Calculated properties

Compound, Symmetry, Case, Functional, Result
scandium iridium beryllium boride Sc2Ir5BeB2, #127, -, r2SCAN, shear modulus G 134 GPa; Young's modulus (Y) 341 GPa
BiCoGeO5, Pbam, -, r2SCAN+U+rVV10, volume per atom 11 Å3/atom
MnIr4Ga, P-3m1, (0001) surface, r2SCAN, surface formation energy 1.7 J/m^2
ZrFe4Si2, Pnnm, -, r2SCAN, magnetization M 1.3 μB/atom
Cr2Mn2Ir3Pt, Pmm2, -, r2SCAN, magnetization M 0.0 μB/atom
CuO3Si, #189, -, r2SCAN+U+rVV10, shear modulus G 36 GPa; Young's modulus (Y) 93 GPa
mercury iridium oxide Hg3IrO6, #167, -, r2SCAN, compression modulus 42 GPa
intermetallic Th2OsAl3, #194, -, r2SCAN, volume per atom 20 Å3/atom
Ba6Nb3Mo4O21, R-3, "double counting: following, bands: r2scan, kelvin: 600", r2SCAN+DMFT at 600 K, "smaller of the magnetic-ion shares of the valence and conduction band edge states in DMFT, taken as 0 when no gap exists or a wide band sets it 0.00 %"
cobalt manganese bromide CoMn2Br6, #58, -, r2SCAN+rVV10, ΔHf -1.0 eV atom⁻¹
Ba5(BO3)3Br, C2221, -, a fit to the RPA's screening (on r2SCAN's bands), screening wave vector 1.34 Å⁻¹
potassium sodium chromium hydride K2NaCr3H12, #15, -, r2SCAN, maximum local moment m_max 2.10 μ_B; magnetization 0.00 T; energetic preference for ferromagnetism over the lowest-lying alternative ordering -101 meV per magnetic atom